Within phonons at Γ and the response to a field (r²SCAN+rVV10), Mo2SBr2 (Cmcm) is found to have a static permittivity, as AMSET was given it of 9.1 and a polar phonon's effective energy of 29 meV.
Within DFT-HSE06, C2Cl4F2 (Pnma) is found to have a calculated least direct gap of 6.56 eV.
The (110) surface of LiBa3Zr5Ta3O21 (Cmc21) was studied in DFT-r2SCAN, where its ionization potential equals 6.70 eV.
Ba4Mg (I4/mmm) was studied in r²SCAN, intrinsic part, bands filled at 300 K (remark: without its moments), where its spin Hall conductivity in r2SCAN with the spin along its own flow equals 155 ħ/e S/cm and its spin Hall conductivity in r2SCAN equals 319 ħ/e S/cm.